DFT results

## SiOCN (amorphous, 11 at% H, model formula Si40O40N18C10H14), reaction Si-O + H2 → Si-H + H-O of one molecule with one Si-O bond, at one 1.66 Å bond picked for a low product, with the attacked Si bonded to 2 O, 1 N and 1 C, and the leaving O to 2 Si at an angle of 172° to the bond, in the product
r2SCAN+rVV10 results
remark: the glass is a bond-switching model
distance from the attacked Si to the leaving O: 3.17 Å
distance from the attacked Si to the molecule's attacking H: 1.47 Å
distance from the molecule's attacking H to the transferred H: 2.52 Å
distance from the leaving O to the transferred H: 0.98 Å

## a-SiO2, reaction Si-O + HBr → Si-Br + H-O of one molecule with one Si-O bond, at one 1.64 Å bond picked for a low transition state, with the attacked Si bonded to 4 O, and the leaving O to 2 Si at an angle of 128° to the bond, at the transition state
r2SCAN+rVV10 results
remark: a learned potential made the glass
distance from the attacked Si to the leaving O: 1.86 Å
distance from the attacked Si to the molecule's Br: 2.66 Å
distance from the molecule's Br to the transferred H: 1.98 Å
distance from the leaving O to the transferred H: 1.02 Å

## a-Si2N2O, reaction Si-O + H2 → Si-H + H-O of one molecule with one Si-O bond, at one 1.68 Å bond picked for a low product, with the attacked Si bonded to 3 O and 1 N, and the leaving O to 2 Si at an angle of 89° to the bond, in the product
r2SCAN+rVV10 results
remark: a learned potential made the glass; other bonds change too
distance from the attacked Si to the leaving O: 3.62 Å
distance from the attacked Si to the molecule's attacking H: 1.46 Å
distance from the molecule's attacking H to the transferred H: 4.36 Å
distance from the leaving O to the transferred H: 0.97 Å

## SiCO glass without hydrogen (carbon content 9 at.%, represented by Si42C10O64), reaction Si-O + H2O → Si-OH + H-O of one molecule with one Si-O bond, at one 1.67 Å bond picked for a low transition state, with the attacked Si bonded to 4 O, and the leaving O to 2 Si at an angle of 133° to the bond, with the molecule beside it, before it reacts
r2SCAN+rVV10 results
remark: the glass is a bond-switching model; other bonds change too
distance from the attacked Si to the leaving O: 1.67 Å
distance from the attacked Si to the molecule's O: 5.48 Å
distance from the molecule's O to the transferred H: 0.97 Å
distance from the leaving O to the transferred H: 4.54 Å